According to PBEsol ΔSCF on r2SCAN+rVV10 geometries, a Cl atom (bonded to Ti, and to 2 Hf of the surface) of intact adsorbed TiCl4 on F/a-HfO2 at 6.7 F atoms nm⁻² (adsorbed at a surface density of 0.84 × 10¹⁴ per cm²) (remark: not checked against measurements; one small patch, and a learned potential made the glass; the surface is metastable, as it has a lower form; a bond of the surface opens) has a Cl 2p3/2 binding energy shift relative to Cl bonded to Ti in gas-phase TiCl4 of -1.36 eV.
At the PBEsol on r2SCAN geometries level, yttrium at the nickel position in cubic trinickel silicide (Pm-3m, No. 221) (remark: not checked against measurements) shows a dissolution energy of Y with elemental bulk Y and Ni as reference states of 2.34 eV.